| crystal | case | functional | remark | log10(rate on TiN(100) / rate on SiO2) at 350 °C |
|---|---|---|---|---|
| bare TiN(100) versus amorphous SiO2 with 4.1 OH per nm² | initial uptake of bis(cyclopentadienyl)dihydridomolybdenum after the inhibitor aniline (100 Pa; a layer with a one-molecule gap in each cell wherever it stays), precursor at 10 Pa | transition-state theory on r2SCAN+rVV10 (no better than guessing on published processes) | this method missed its lab check on sticking probabilities; first steps on ideal surfaces, not a film's selectivity; one patch of a glass that a learned potential made; the slab has a lower form; this approach missed its lab check on selectivity; uptake on SiO2 may be too high; uptake on TiN(100) is rough | -24.1 |